Formula; Case; Method; Remark; Zn_Cu–V_Cu pair migration barrier along [-101] [eV]; Zn_Cu–V_Cu pair migration barrier along [1-21] [eV]
Zn diffusion along the coincidence-site-lattice interface between Cu(111) and O-terminated α-quartz SiO2(0001); near-coincidence 4:1 cell, rotated through 0°, SiO2 layer under 2.8% and 2.8% in-plane strain; GGA-PBEsol; "the same calculation in r2SCAN missed its lab check; an idealized interface"; 1.74; 1.74